Computed values

| compound | space group | theory | mean plasma energy ħω_p [eV] |
|---|---|---|---|
| yttrium tritelluride (YTe3) | Cmcm | r²SCAN+rVV10, from the Fermi surface | 6.02 |